Calculated properties

MACE-MPA-0 (machine-learned potential) predicts that Mn3Ni2AgP3 in Amm2, no. 38 ((001) biaxial strain, ε = -1.6%) has a volume of 13 Å³/atom. PBE gives Zr2GeSiO8 in I-4 (remark: doubtful: it includes the strain energy of another functional's geometry) an energy of formation of -2.8 eV/atom. rVV10 gives Ge2C3 in R-3m (at 1.5 GPa) a lattice constant a of 2.896 Å, a lattice constant c of 47.18 Å, a density of 5.272 g/cm³, a mean distance to the nearest neighbour of 1.788 Å, a shortest distance from Ge to its first shell of neighbours of 1.927 Å and a longest distance from Ge to its first shell of neighbours of 2.545 Å. PBE gives TmCrB4 in Pbam, no. 55 an energy of formation of -0.7 eV/atom. PBE predicts that In2AlAs3 in Pm, no. 6 (-1.2% uniaxial deformation along [100]) has a calculated smallest direct gap of 0.310 eV. PBE gives TiPdSi2 in Pmn2_1, no. 31 (+2% uniaxial deformation along [100]) a volume of 15 Å³/atom. SevenNet-0 (machine-learned potential) predicts that Cu3TeS3Cl in R3m (-0.5% biaxial strain in the (11-20) plane) has an energy relative to the unstrained cell of 0.174 meV/atom and a mean in-plane stress, positive in tension of -0.284 GPa. PBE+D3(BJ) predicts that ordered Cu2Sb0.5As0.5 in P4mm, no. 99 has a density of states within about 0.2 eV of the Fermi level of 0.316 states/eV per atom.